r2SCAN+rVV10 with HSE06 band edges run on 2H-WS2 in P63/mmc, Ge on S's site finished: double acceptor level (-1/-2) above Ev = 1.04 eV, double acceptor level (-1/-2) below Ec = 0.54 eV
r2SCAN run on monoclinic HfO2 in P21/c, P on O's site, on the O site with 3 Hf neighbours at a mean 2.08 Å, net spin 1 μB at charge +2 and 0 μB at charge +1, in a metastable form at charge +1 (remark: it has rearranged away from the named sites; one charge is never the lowest (negative U); this method missed its lab check) finished: double donor level (+2/+1) above Ev = 1.94 eV, double donor level (+2/+1) below Ec = 2.65 eV
r2SCAN+rVV10 with HSE06 band edges run on hexagonal BN, substitutional Ce on the B site (Ce_B) (remark: less sure for a partly filled d or f shell; the host's gap may be too narrow; not checked against measurements) finished: donor level (+1/0) above Ev = 2.54 eV, donor level (+1/0) below Ec = 2.97 eV, acceptor level (0/-1) above Ev = 4.63 eV, acceptor level (0/-1) below Ec = 0.89 eV
r2SCAN+rVV10 + SOC run on isolated molybdenum adatom on an unsupported 2H-MoS2 monolayer (remark: the same atoms are lower as another defect; such values missed their lab check) finished: donor level (+1/0) above Ev = 1.08 eV, donor level (+1/0) below Ec = 0.65 eV, position of the +1/0 defect transition level relative to E_vac = -5.04 eV, acceptor level (0/-1) above Ev = 1.86 eV, acceptor level (0/-1) below Ec = -0.13 eV, position of the 0/-1 defect transition level relative to E_vac = -4.26 eV
r2SCAN run on zinc-blende GaP in F-43m, W on Ga's site, in its lowest form at each charge (remark: not checked against measurements) finished: donor level (+1/0) above Ev = 0.82 eV, d(ET − EV)/dp, +1/0 level = -15 meV/GPa, rate of change with pressure of EC − ET for the (+1/0) level = -5 meV/GPa
HSE06 run on As2Se3 in C2/m, no. 12, substitutional W on the As site (W_As), at the 4i position with 6 Se nearest neighbours at 2.68 Å on average (remark: spin-orbit coupling matters here, and is left out; less sure for a partly filled d or f shell; this method missed its lab check) finished: transition level (+3/+1) above Ev = 0.35 eV, transition level (+3/+1) below Ec = 0.67 eV, transition level (+1/-1) above Ev = 0.80 eV, transition level (+1/-1) below Ec = 0.22 eV
G0W0 from r2SCAN + r2SCAN relaxation energies run on ZnInGaO4 in R3m, Rh on In's site (remark: less sure for a partly filled d or f shell; the host's gap may be too narrow; not converged with the cell's size; not checked against measurements) finished: donor level (+1/0) above Ev = 1.65 eV
r2SCAN with HSE06 band edges run on rutile O2Sn in P4_2/mnm, no. 136, substitutional Ni on the Sn site (Ni_Sn) (remark: less sure for a partly filled d or f shell; a charge may not be stable; the host's gap may be too narrow; this method missed its lab check) finished: double acceptor level (-1/-2) above Ev = 2.57 eV, double acceptor level (-1/-2) below Ec = 0.28 eV